{"formula": "Ge-doped, O-deficient polar orthorhombic Pca2_1 Hf₀.₅Zr₀.₅O₂ with Ge on 6.25% of cation sites and uncompensated vacancies on 3.12% of O sites", "case": "fully relaxed Hf₁₅Zr₁₅Ge₂O₆₂ supercell, one special quasi-random structure", "xc": "DFT-PBEsol", "remark": "not checked against measurements", "direction-averaged clamped-strain static permittivity": 25.4, "average high-frequency dielectric constant ε∞": 5.40, "static dielectric constant along the long a axis at fixed strain": 24.3, "strain-clamped static dielectric constant εbb": 25.4, "εcc(0) at fixed strain, c being the polar axis": 26.6}
{"formula": "a-Si₂N₂O (NH₂: 1.7 nm⁻², OH: 3.4 nm⁻², NH: 3.4 nm⁻²)", "case": "reaction O-H* + Hf(NEtMe)4 → O-Hf(NEtMe)3* + HNEtMe (Hf(NEtMe)4 = tetrakis(ethylmethylamido)hafnium), 1.18 nm² surface unit cell, gas-phase pressure of 10 Pa", "xc": "transition-state theory on HSE06-D3(BJ)//r2SCAN+rVV10", "remark": "r2SCAN+rVV10 missed its lab check on sticking probabilities; an upper limit; its edge-sharing tetrahedra may be unusually reactive; no saddle was found; one patch of a glass that a learned potential made; the slab has a lower form", "log10 of the reaction probability at 250 °C": 0.0}
{"formula": "bare TiO₂-terminated tetragonal SrTiO₃(001)", "case": "etch step Cl2(g) → Cl (on 1 O and 1 Ti) + Cl (on 1 Ti) (Cl2 breaking its Cl-Cl bond), 1.21 nm² surface cell", "xc": "ωB97M-V//r2SCAN+rVV10", "remark": "not checked against measurements; a lower path may exist", "Ea from the adsorbed state [eV]": 0.41, "TS energy relative to separated reactants [eV]": 0.11, "reverse activation energy [eV]": 1.29}
{"formula": "amorphous In-Ga-Zn-O (In:Ga:Zn = 2:1:3)", "case": "In atom (neighbours O at 2.11, 2.13, 2.16 and 2.18 Å; nearest metal Zn at 3.03 Å; 5.76 Å from the defect) at an O vacancy (charge +1; the missing O was bonded to 2 In, 1 Ga and 1 Zn; nearest metals In at 2.4 Å, In at 2.4 Å, Zn at 2.5 Å, Ga at 2.7 Å and Ga at 3.2 Å)", "xc": "LAK on r2SCAN geometries", "remark": "a learned potential made the glass; it may ionize in a larger cell; this form is never the stable one in HSE06", "s contribution to the local spin moment in the PAW sphere [electrons]": 0.056, "p spin population ρp inside the atom's PAW sphere [electrons]": 0.046, "nd↑ − nd↓ in the atom's PAW sphere [electrons]": 0.010}
{"formula": "α-cristobalite SiO2(101) with 4.9 single silanols per nm²", "case": "reaction O-WCl4* + H2O → O-WCl3(OH)* + HCl (co-reactant's ligand exchange; following O-H* + WCl5 → O-WCl4* + HCl; the grafted W is bonded to one O and one OH of the surface), 1.63 nm² cell", "xc": "HSE06-D3(BJ)//r2SCAN+rVV10", "remark": "not checked against measurements", "adsorption energy prior to reaction, negative for binding [eV]": -1.35, "overall reaction energy, from separated reactants to separated products [eV]": 0.13, "reaction energy at the most stable site found, from separated reactants to separated products [eV]": -0.13, "product-complex energy relative to the separated reactants (products adsorbed, not yet desorbed) [eV]": -0.21, "product desorption energy [eV]": 0.34}
{"formula": "reaction Ta((CH3)3CN)(N(CH3)2)2N* → Ta((CH3)3CN)(N(CH3)2)2* + N* on N-terminated ε-TaN(10-11)", "xc": "rev-vdW-DF2", "remark": "this method puts whole depositions too far uphill", "reaction energy relative to isolated adsorbed species, without coadsorbate interactions [eV]": -0.24}
{"formula": "SiCl₃* → SiCl₂* + Cl* on Cu(111)", "xc": "optB88-vdW//rev-vdW-DF2", "remark": "the same calculation in rev-vdW-DF2 missed its lab check", "transition-state energy relative to the adsorbed reactant [eV]": 0.28}
{"formula": "gaseous Mn(MeCp)(CO)2", "case": "name: dicarbonyl(methylcyclopentadienyl)manganese", "xc": "binary-encounter-Bethe (BEB) theory on Hartree-Fock orbitals with an ωB97M-V threshold", "remark": "not checked against measurements; Hartree-Fock's electronic state may differ from DFT's; a ground state's spin is unsure", "total electron-impact ionization cross section at 8 eV [Å²]": 0.186, "total electron-impact ionization cross section at 10 eV [Å²]": 0.635, "total electron-impact ionization cross section at 12 eV [Å²]": 1.48, "total electron-impact ionization cross section at 15 eV [Å²]": 2.70, "total electron-impact ionization cross section at 20 eV [Å²]": 6.15, "total electron-impact ionization cross section at 30 eV [Å²]": 12.4}